Within ωB97M-V//ωB97X-D3(BJ), the gas-phase reaction e + TaCl4(O2CH) → TaCl4 + O2CH⁺ + 2e with rearrangement of the cation (remark: not checked against measurements) is found to have a thermochemical threshold Eth(0 K) of 11.66 eV.
the gas-phase dissociative ionization e⁻ + CHFI2 → CHFI⁺ + I + 2 e⁻ was studied in B2GP-PLYP-D3(BJ)//ωB97X-D3(BJ) (remark: this method's mean absolute error is over its lab check's limit), where its thermochemical threshold Eth(0 K) equals 10.12 eV.
Within B2GP-PLYP-D3(BJ)//ωB97X-D3(BJ), the gas-phase ion-pair formation e⁻ + Hdmamp → (CH3)2NCHC(CH3)2OH⁺ + H⁻ + e⁻ (parent molecule: 1-dimethylamino-2-methyl-2-propanol) (remark: not checked against measurements) is found to have a thermochemical threshold Eth(0 K) of 8.42 eV.
the production of OH⁻ plus CH3CO by dissociative attachment of a free electron to vapor-phase AcOH (parent molecule: acetic acid) was studied in B2GP-PLYP-D3(BJ)//ωB97X-D3(BJ) (remark: not checked against measurements), where its thermochemical threshold Eth(0 K) equals 2.82 eV.
the gas-phase dissociative ionization e⁻ + TaCl2(NMe2) → TaCl(NMe2)⁺ + Cl + 2 e⁻ was studied in r2SCAN-D4//ωB97X-D3(BJ) (remark: not checked against measurements; a ground state's spin is unsure), where its thermochemical threshold Eth(0 K) equals 11.42 eV.
the gas-phase dissociative electron attachment e⁻ + GaHMeCl → GaHCl + CH3⁻ was studied in CCSD(T)//ωB97X-D3(BJ) (remark: not checked against measurements), where its thermochemical threshold Eth(0 K) equals 3.18 eV.
the gas-phase dissociative electron attachment e⁻ + BiPh2 → BiPh⁻ + Ph was studied in B2GP-PLYP-D3(BJ)//ωB97X-D3(BJ) (remark: not checked against measurements), where its thermochemical threshold Eth(0 K) equals 1.03 eV.
the gas-phase dissociative electron attachment e⁻ + WO2(NEtMe)2 → WO(NEtMe)2⁻ + O was studied in B2GP-PLYP-D3(BJ)//ωB97X-D3(BJ) (remark: not checked against measurements), where its thermochemical threshold Eth(0 K) equals 7.12 eV.
the gas-phase dissociative ionization e⁻ + BeBr → Be⁺ + Br + 2 e⁻ was studied in PBE0-D3(BJ)//ωB97X-D3(BJ) (remark: not checked against measurements), where its thermochemical threshold Eth(0 K) equals 12.40 eV.
Within PBE0-D3(BJ)//ωB97X-D3(BJ), the gas-phase dissociative ionization e⁻ + TeCl(NEtMe) → TeCl⁺ + NEtMe + 2 e⁻ (remark: not checked against measurements) is found to have a thermochemical threshold Eth(0 K) of 10.73 eV.
Within B2GP-PLYP-D3(BJ)//ωB97X-D3(BJ), the gas-phase dissociative ionization e⁻ + MgH(OiPr) → Mg(OiPr) + H⁺ + 2 e⁻ (remark: not checked against measurements) is found to have a thermochemical threshold Eth(0 K) of 16.42 eV.
the gas-phase fragmentation of CH2(SiCl3)2 into separated SiCl3CH2⁺ (isomerized) and SiCl3⁻ ions by inelastic electron scattering (parent molecule: bis(trichlorosilyl)methane) was studied in B2GP-PLYP-D3(BJ)//ωB97X-D3(BJ) (remark: not checked against measurements), where its thermochemical threshold Eth(0 K) equals 9.72 eV.
Within ωB97M-V//ωB97X-D3(BJ), the gas-phase dissociative ionization e⁻ + MoCl(NH2) → MoCl + NH2⁺ + 2 e⁻ (remark: not checked against measurements) is found to have a thermochemical threshold Eth(0 K) of 14.47 eV.
Within CCSD(T)//ωB97X-D3(BJ), the gas-phase dissociative electron attachment e⁻ + SiHClBr → SiClBr + H⁻ (remark: not checked against measurements) is found to have a thermochemical threshold Eth(0 K) of 1.28 eV.
Within B2GP-PLYP-D3(BJ)//ωB97X-D3(BJ), the gas-phase dissociative ionization e⁻ + AlCpMe2 → AlCpMe + CH3⁺ + 2 e⁻ (remark: not checked against measurements) is found to have a thermochemical threshold Eth(0 K) of 13.01 eV.
the gas-phase dissociative ionization e⁻ + GaH2(NMe2) → GaH(NMe2) + H⁺ + 2 e⁻ was studied in r2SCAN-D4//ωB97X-D3(BJ) (remark: not checked against measurements), where its thermochemical threshold Eth(0 K) equals 16.97 eV.
the gas-phase dissociative ionization e⁻ + SnCl4(py) → SnCl4⁺ + pyridine + 2 e⁻ (py: pyridine) was studied in PBE0-D3(BJ)//ωB97X-D3(BJ) (remark: not checked against measurements), where its thermochemical threshold Eth(0 K) equals 11.74 eV.
the gas-phase ion-pair formation e⁻ + TiF2(NH2) → TiF2⁺ + NH2⁻ + e⁻ was studied in ωB97M-V//ωB97X-D3(BJ) (remark: not checked against measurements), where its thermochemical threshold Eth(0 K) equals 11.24 eV.
the gas-phase dissociative ionization e⁻ + FeCpMe(CO) → FeCpMe + CO⁺ + 2 e⁻ was studied in r2SCAN-D4//ωB97X-D3(BJ) (remark: not checked against measurements; a structure keeps a stray imaginary mode), where its thermochemical threshold Eth(0 K) equals 15.27 eV.
the gas-phase dissociative ionization e⁻ + BCl2(dmae) → BCl(dmae)⁺ + Cl + 2 e⁻ (dmae: 2-dimethylaminoethoxo) was studied in PBE0-D3(BJ)//ωB97X-D3(BJ) (remark: not checked against measurements), where its thermochemical threshold Eth(0 K) equals 9.40 eV.
the gas-phase dissociative electron attachment e⁻ + MoCp(CO) → Mo(CO) + Cp⁻ was studied in CCSD(T)//ωB97X-D3(BJ) (remark: not checked against measurements; some of this molecule's thresholds have a large triples correction; a ground state's spin is unsure), where its thermochemical threshold Eth(0 K) equals 2.52 eV.
the gas-phase dissociative ionization e⁻ + SbH2(tBu) → SbH2 + tBu⁺ + 2 e⁻ was studied in r2SCAN-D4//ωB97X-D3(BJ) (remark: not checked against measurements), where its thermochemical threshold Eth(0 K) equals 8.55 eV.
Within CCSD(T)//ωB97X-D3(BJ), the gas-phase dissociative ionization e⁻ + NiMe2 → NiMe + CH3⁺ + 2 e⁻ (remark: not checked against measurements; a ground state's spin is unsure) is found to have a thermochemical threshold Eth(0 K) of 11.63 eV.
the gas-phase dissociative ionization e⁻ + CH2CN → CN + CH2⁺ + 2 e⁻ (parent molecule: cyanomethyl radical) was studied in r2SCAN-D4//ωB97X-D3(BJ) (remark: not checked against measurements), where its thermochemical threshold Eth(0 K) equals 16.52 eV.
Within r2SCAN-D4//ωB97X-D3(BJ), the gas-phase dissociative electron attachment e⁻ + SnMeI3 → SnI3⁻ + CH3 (remark: not checked against measurements) is found to have a thermochemical threshold Eth(0 K) of -1.46 eV.
the reaction SiF(OH)3(g) + e⁻ → SiF(OH)2⁺(g) + OH(g) + 2e⁻ was studied in ωB97M-V//ωB97X-D3(BJ) (remark: not checked against measurements), where its thermochemical threshold Eth(0 K) equals 13.23 eV.
the reaction IrHF3(g) + e⁻ → IrHF2(g) + F⁻(g) was studied in r2SCAN-D4//ωB97X-D3(BJ) (remark: not checked against measurements), where its thermochemical threshold Eth(0 K) equals -0.26 eV.
Within B2GP-PLYP-D3(BJ)//ωB97X-D3(BJ), the ionizing collision of an electron with a free GeOI2 molecule producing GeI2 + O⁺ + 2e (remark: not checked against measurements) is found to have a thermochemical threshold Eth(0 K) of 17.25 eV.
Within CCSD(T)//ωB97X-D3(BJ), dissociative electron capture by gaseous ReO2(OH) to give ReO(OH)⁻ and atomic oxygen (remark: not checked against measurements; some of this molecule's thresholds have a large triples correction) is found to have a thermochemical threshold Eth(0 K) of 5.19 eV.
the gas-phase dissociative ionization e⁻ + Ru(allyl)2(cod) → Ru(allyl)(cod)⁺ + allyl + 2 e⁻ (cod: 1,5-cyclooctadiene) was studied in r2SCAN-D4//ωB97X-D3(BJ) (remark: not checked against measurements), where its thermochemical threshold Eth(0 K) equals 8.36 eV.
Within PBE0-D3(BJ)//ωB97X-D3(BJ), the gas-phase dissociative ionization e⁻ + AsHPh → AsH⁺ + Ph + 2 e⁻ (remark: not checked against measurements) is found to have a thermochemical threshold Eth(0 K) of 12.71 eV.
Within CCSD(T)//ωB97X-D3(BJ), the gas-phase dissociative electron attachment e⁻ + La(OMe)2 → La(OMe) + OCH3⁻ (remark: not checked against measurements) is found to have a thermochemical threshold Eth(0 K) of 3.02 eV.